[r2SCAN] HfTi4N5(01-12) surface [R-3m]: γ_surf = 1.9 J/m2
[r2SCAN] FePd3(101) surface [P4/mmm]: γ_surf = 1.8 J/m2
[r2SCAN+rVV10] Pt2ZnAl(001) surface [P21]: γ_surf = 1.7 J/m2
[r2SCAN+rVV10] Sc2Ta2W3Re2(10-12) surface [P-3m1]: γ_surf = 2.7 J/m2
[r2SCAN+rVV10] Sc6CoTe2(11-20) surface [P-62m]: γ_surf = 1.1 J/m2
[r2SCAN] Si2AsH4(010) surface [Fddd] (remark: may be polar): γ_surf = 0.2 J/m2
[r2SCAN] Y3Ni3Ir(14-50) surface [R-3], no spin: γ_surf = 1.3 J/m2
[r2SCAN] Mn3Os2Si(110) surface [Immm]: γ_surf = 2.2 J/m2
[PBEsol] silver metaniobate(21-31) surface [R3c] (remark: perhaps lowered by a distortion): γ_surf = 0.8 J/m2
[r2SCAN] Tm2Ru3Ge5(011) surface [Ibam]: γ_surf = 1.4 J/m2
[r2SCAN] ScPd2 [I4/mmm], (110) surface: γ_surf = 1.2 J/m2
[PBEsol] LaY5W4Sb2O24(21-1) surface [P2]: γ_surf = 0.7 J/m2
[r2SCAN] Ta4ReN3(102) surface [Amm2]: γ_surf = 2.7 J/m2
[PBEsol] Ca3ZnO(211) surface [Pm-3m]: γ_surf = 0.8 J/m2
[r2SCAN] Li8HgSn11Br32(001) surface [C2/m]: γ_surf = 0.1 J/m2
[r2SCAN] AcThB4C2(0001) surface [R-3m]: γ_surf = 1.3 J/m2
[r2SCAN] V3O [P21/m], (120) surface: γ_surf = 1.7 J/m2
[r2SCAN] Sm4RhSn4 [C2/m], (20-1) surface: γ_surf = 0.9 J/m2
[r2SCAN] RbGd2H2S2(0001) surface [P63/mmc], another cut: γ_surf = 0.9 J/m2
[r2SCAN] thorium monosilicide(111) surface [Cmcm]: γ_surf = 1.2 J/m2
[r2SCAN] Na2Ba3Ca5B6N12 [R-3m], (21-31) surface (remark: may be polar): γ_surf = 1.0 J/m2
[r2SCAN+rVV10] Tl2Sc4O7(001) surface [C2/m]: γ_surf = 0.5 J/m2
[r2SCAN] NiCu2Be2(001) surface [P4/mmm]: γ_surf = 1.8 J/m2
[r2SCAN] A15 Ti3Pt(211) surface: γ_surf = 2.2 J/m2
[r2SCAN] La8YGa7O24 [R-3], (11-23) surface: γ_surf = 1.2 J/m2
[r2SCAN] chalcopyrite BeSnAs2(001) surface [I-42d]: γ_surf = 0.9 J/m2
[r2SCAN+rVV10] CsAuGa2S4(001) surface [P2/m]: γ_surf = 0.2 J/m2
[r2SCAN] Sr2Pt6Si(20-25) surface [R-3m]: γ_surf = 1.2 J/m2
[r2SCAN+U] Rh2WO6(211) surface [P42/mnm]: γ_surf = 1.6 J/m2
[r2SCAN] ScZr2Ni2(11-23) surface [R-3], no spin: γ_surf = 1.7 J/m2
[r2SCAN] scandium tungstate(01-12) surface [R-3c] (remark: may be polar): γ_surf = 1.5 J/m2
[r2SCAN+rVV10] Al16Sb19(02-21) surface [R3] (remark: may be polar): γ_surf = 0.8 J/m2